DFT results

Calculations on Rh2ZrGa [I4/mmm] with r2SCAN yield a formation energy from the elements of -0.94 eV/atom.

Calculations on cubic Ta-Nb-Al compound Ta6NbAl [Pm-3, #200] with r2SCAN yield a formation energy from the elements of -0.08 eV/atom.

With r2SCAN, we obtain for trigonal Pt2AuTe3 (platinum gold telluride) [P-3m1, #164] a formation energy from the elements of -0.29 eV/atom.

Calculations on TiPN3 [Amm2] with r2SCAN yield a formation energy from the elements of -0.97 eV/atom.

Calculations on rhombohedral MnGeSe3 [R-3, #148] with r²SCAN+rVV10 yield a formation energy from the elements of -0.50 eV/atom.

Calculations on Y3Cu5 [Cmcm] with r2SCAN yield a formation energy from the elements of -0.24 eV/atom.

Calculations on triclinic Cu2CrCl6 (copper chromium chloride) [P-1, #2] with r²SCAN+U+rVV10 yield a formation energy from the elements of -0.99 eV/atom.

With r2SCAN, we obtain for monoclinic Li3YBi2S6 (lithium yttrium bismuth sulfide) [C2/m, #12] a formation energy from the elements of -1.27 eV/atom.

Calculations on ScWMo4 [C2/m] with r2SCAN yield a formation energy from the elements of 0.04 eV/atom.

Calculations on hexagonal CeCoSnH2 (cerium cobalt tin hydride) [P63/mmc, #194] with r2SCAN yield a formation energy from the elements of -0.47 eV/atom.

Calculations on triclinic C9H7ClN2 [P-1, #2] with r²SCAN+rVV10 yield a formation energy from the elements of -0.03 eV/atom.

Calculations on L12-ordered Mn3Ir with r2SCAN yield a formation energy from the elements of -0.36 eV/atom.

Calculations on monoclinic Fe-Pd-Au compound FePd6Au2 [C2/m, #12] with r2SCAN yield a formation energy from the elements of -0.11 eV/atom.

Calculations on triclinic C22H34MnN6O12 [P-1, #2] with r²SCAN+rVV10 yield a formation energy from the elements of -0.48 eV/atom.

With r2SCAN, we obtain for tetragonal SrPtGe (strontium platinum germanide) [I41md, #109] a formation energy from the elements of -0.95 eV/atom.

With r²SCAN+rVV10, we obtain for orthorhombic CaGdCuTe3 (calcium gadolinium copper telluride) [Cmcm, #63] a formation energy from the elements of -1.33 eV/atom.

With r2SCAN, we obtain for ScZrCu2Sn2 [P3m1] a formation energy from the elements of -0.50 eV/atom.

With r2SCAN, we obtain for tetragonal Co-Zn-Ga compound Co5ZnGa4 [P4/mmm, #123] a formation energy from the elements of -0.14 eV/atom.

With r2SCAN, we obtain for Cr2Ru5SiB2 [P4/mbm] a formation energy from the elements of -0.35 eV/atom.

With r2SCAN, we obtain for tetragonal La2Pt4Ga3Sb (lanthanum platinum gallium antimonide) [P-4m2, #115] a formation energy from the elements of -1.05 eV/atom.

With r2SCAN, we obtain for tetragonal Pd2ScO4 (palladium scandium oxide) [I41/a, #88] a formation energy from the elements of -1.72 eV/atom.

With r2SCAN, we obtain for monoclinic YAu2(SO4)4 [C2/m, #12] a formation energy from the elements of -1.43 eV/atom.

Calculations on triclinic C11H12AgBrN2 [P-1, #2] with r²SCAN+rVV10 yield a formation energy from the elements of -0.04 eV/atom.

With r²SCAN+rVV10, we obtain for monoclinic Sr2GaBr (strontium gallium bromide) [P21/m, #11] a formation energy from the elements of -1.18 eV/atom.

Calculations on hexagonal Ba-Zr-Zn compound BaZrZn4 [P6/mmm, #191] with r2SCAN yield a formation energy from the elements of -0.31 eV/atom.

With r2SCAN, we obtain for monoclinic Sr6InRu2O12 (strontium indium ruthenium oxide) [C2/m, #12] a formation energy from the elements of -2.42 eV/atom.

With r2SCAN, we obtain for monoclinic Sc2RuSi2 (scandium ruthenium silicide) [C2/m, #12] a formation energy from the elements of -0.93 eV/atom.

With r2SCAN, we obtain for Y2Rh5InB2 [P4/mbm] a formation energy from the elements of -0.85 eV/atom.

Calculations on tetragonal La2Rh4Sb3Te [P-4m2, #115] with r2SCAN yield a formation energy from the elements of -0.92 eV/atom.

Calculations on CoNiP6 [C2/m] with r2SCAN yield a formation energy from the elements of -0.41 eV/atom.

Calculations on Rb2BaThO4 [P2/m] with r2SCAN yield a formation energy from the elements of -2.74 eV/atom.

With r2SCAN, we obtain for BaTiS3 [Cmc21] a formation energy from the elements of -1.95 eV/atom.